Calculated properties

GGA-PBEsol run on YbLa2O4I (P4/mmm) finished: bulk modulus = 56 GPa
HSE run on U3O8 (uranium(V,VI) oxide) (P-62m), starting from the Amm2 structure (remark: doubtful: it includes the strain energy of another functional's geometry) finished: energy of formation = -3.40 eV/atom; vs experimental value: U3O8 (alpha): formation enthalpy = -3574.8 kJ/mol (298 K)
PET-MAD-S 1.6+D3(BJ) (machine-learned potential) run on AsCl3 (arsenous chloride) (R-3), at a pressure of 6 GPa (remark: without LO-TO splitting) finished: top optical phonon = 386 cm-1
B3LYP run on HgZnSi2O6 (P3m1) finished: calculated band gap = 1.48 eV
GGA-PBEsol run on BaSrAu3 (Amm2), at a pressure of 2 GPa finished: density of states within about 0.2 eV of the Fermi level = 0.453 states/eV per atom
r²SCAN run on V4AlB5 (Amm2), at 3 GPa finished: volume = 9.4 Å³/atom
DFT-LDA run on Co2MnPd (P4/nmm) (remark: doubtful) finished: magnetocrystalline anisotropy (positive for an easy axis) = -0.133 meV/atom, magnetocrystalline anisotropy per volume (positive for an easy axis) = -1.875 MJ/m³
MACE-MPA-0 (machine-learned potential) run on HfTi3SiC2 (Cmcm) finished: energy of formation = -0.81 eV/atom
HISS+SOC run on C6H5BrN2 (P-1), at 4 GPa (remark: doubtful) finished: hole mass (harmonic mean over directions) = 4.936 m_e
PET-OMat-S (machine-learned potential) run on Hf4TlGaN2 (P-6m2) finished: lowest optical phonon at the zone centre (negative if imaginary) = 47.97 cm⁻¹
r²SCAN+D3(BJ) run on ZrMo2Se8 (C2/m) finished: density = 5.427 g/cm³, mean distance to the nearest neighbour = 2.440 Å, lattice constant a = 11.03 Å, lattice constant b = 7.653 Å, lattice constant c = 6.751 Å, β of the conventional cell = 100.9 °
r²SCAN run on B5PAs2Sb2 (I-4m2) finished: mean electron mass = 0.44 m_e
HSE run on Cr5B3 (I4/mcm), -0.75% (001) biaxial strain finished: calculated band gap = 0.00 eV; vs experimental value: unstrained Cr5B3 (I4/mcm): band gap = 0 eV (metallic, no gap)
GGA-PBEsol run on Cu2ZnGeS4 (Ama2), -1% biaxial strain in the (001) plane finished: median energy of the optical transitions = 3.805 eV, energy relative to the unstrained cell = 1.227 meV/atom, mean in-plane stress, positive in tension = -1.003 GPa
r²SCAN run on Mg3Hg4Se7 (R3m), R3m chemical order, 14% hetero-pairs finished: energy of formation = -0.77 eV/atom
HISS run on Au2Bi3 (P6_3/mmc) finished: volume = 27.1 Å³/atom